Computed values

formula & symmetry & system & theory & remark & result \\
\hline
ZrPdIn2 (110) & No. 123 & 4.5 Å film & r2SCAN+D3(BJ) & - & work function Φ 4.2 eV \\
K5AuBi2 & R-3m & neutral K vacancy (next to 6 Bi and 8 K), 32-atom cell & optPBE-vdW & - & largest local spin magnetic moment μ_spin 0.057 μ_B \\
ZrTi2Sn2Se10 & - & neutral Ti vacancy defect in a sheet, 30-atom cell & DFT (PBEsol) & - & largest local spin magnetic moment μ_spin 0.182 μ_B \\
CoGe2 & I4/mcm & (101) surface, 7.5 Å film & HSEsol & - & work function Φ 4.8 eV \\
NbW3S5Te3 & P3m1 & Cl substituting for Te (site 1 of 3), 1 in 12 & rVV10 & doubtful: the cells may differ in a second way, such as a distortion that only some of them made, so their differences needn't come from the stated change & substitution energy -0.7 eV \\
La5CS4 & I4/m & (110) surface, 6.4 Å film & vdW-DF2 & - & average DOS within approximately ±0.2 eV of the Fermi level 0.795 states/eV per atom \\
Al2V2O7 & C2/c & neutral O vacancy (site 3 of 4), 44-atom cell & HSE06 hybrid DFT & - & calculated largest energy gap near the Fermi level 0.934 eV; calculated highest occupied to lowest unoccupied eigenvalue gap 0.178 eV; total spin moment per cell 10 μ_B; largest local spin magnetic moment μ_spin 1.397 μ_B \\
BaMgAg & No. 62 & substitutional In impurity at the Mg site, 1 in 8 & r2SCAN+SOC & doubtful: it includes the strain energy of another functional's geometry & substitution energy -0.7 eV \\